First-principles data

r²SCAN with HSE06 band edges run on BaCuScS3 in Cmcm, orthorhombic, lanthanum incorporated on the barium sublattice, at the allowed chemical potentials that minimize its formation energy finished: ΔHf (EF = E_VBM + Eg/2) = 0.16 eV